Compound & Space group & System & Method & Remark & Result \\
\hline
TiAgGe$_2$ & No. 129 & - & PBEsol & - & mean atomic volume 16.1 Å3/atom \\
VSe$_5$ & No. 63 & AFM stacking of FM (001) layers & r²SCAN+D3(BJ) & doubtful & DOS near E$_F$ (about ±0.4 eV) 0.176 states/eV per atom \\